- LiAgC2 (11-20) surface in No. 187, 7.5 Å film: r²SCAN IP 6.80 eV
- KNCO (11-20) surface in No. 160, 8.3 Å film: r²SCAN IP 5.84 eV
- lead metastannate (100) surface in No. 12, 18.8 Å film: r²SCAN IP 6.70 eV
- BaSbAsO6 (11-20) surface in No. 149, 7.7 Å film: GGA-PBEsol IP 6.95 eV
- InSbSSe2 in P3m1, sheet, 1 layer: HSE06+D3(BJ) (remark: doubtful) IP 5.65 eV
- Na2MgSnSe4 (100) surface in No. 82, 17.2 Å film: LDA IP 5.84 eV
- magnesium germanium nitride (110) surface in No. 122, 6.6 Å film: rev-vdW-DF2 IP 5.47 eV
- Ti2Sn3S4Se6 in No. 8, two-dimensional (2D) nanosheet, 2 layers: rVV10 (remark: doubtful) IP 5.99 eV
- In3Ga2PSb4 in R3m, (11-20) surface, 4.4 Å film: HSE IP 5.37 eV
- CdZn2Se3 (010) surface in No. 9, 12.3 Å film: r²SCAN IP 5.92 eV
- LaScO3 in P21/m, (001) surface, 12.8 Å film: TASK IP 5.19 eV
- CrAlF6 in R-3, (11-20) surface, 9.9 Å film: r²SCAN IP 8.42 eV
- MgSn4Te5 (11-20) surface in No. 166, 8.8 Å film: SCAN+rVV10 IP 4.96 eV
- Al2PSb (110) surface in No. 122, 6.2 Å film: HSE12 IP 5.69 eV
- GeSi2O6 in C2/c, (010) surface, 11.1 Å film: HSE IP 7.61 eV
- Pb2SnS3 (001) surface in No. 59, 11.8 Å film: HSEsol IP 4.53 eV